Simulation summary

gas-phase ion-pair formation e⁻ + Cu(allyl)2 → Cu(allyl)⁺ + allyl⁻ + e⁻ by ωB97M-V//ωB97X-D3(BJ) (remark: not checked against measurements) => 0 K thermochemical threshold energy 8.15 eV
H3O⁺-assisted cleavage of the Si–N bond by HF in water for the Si(OH)3-N(CH3)2 cluster model of SiCN, 3 further explicit waters, etchant at 1 mol/L, its parts already together, associative path by ωB97M-V/C-PCM//B3LYP-D4 (remark: this method missed its lab check; ωB97M-V's Si-N barriers are far below those from measured etch rates) => Δ‡G at 25 °C (greatest increase from the reactants or any preceding local minimum) 38.8 kJ mol⁻¹, log10 of the Eyring rate constant per bond (s⁻¹) at 25 °C and 1 M preassociated etchant 6.0
cubic Dy2O3, boron on the dysprosium site, on the 8a site with 6 O neighbours at a mean 2.28 Å by r²SCAN with HSE06 band edges (remark: an unsure finite-size correction; the carriers may be the host's own; a charge may not be stable; the host's gap may be too narrow; the carriers probably lie mostly on the host's atoms; 4f levels left out) => (+4/+3) CTL above the VBM 0.54 eV, (+4/+3) CTL below the CBM 4.91 eV
[Mo(H2O)6]³⁺(aq), octahedral, quartet by ωB97M-V/SMD//B3LYP-D4 with no outer waters => Mo charge in Knizia's intrinsic atomic orbital scheme 1.62 e, mean IAO charge of the aqua ligands 0.23 e, charge of the most positive hydrogen atom in the intrinsic atomic orbital basis 0.454 e, Mo atomic spin density 2.89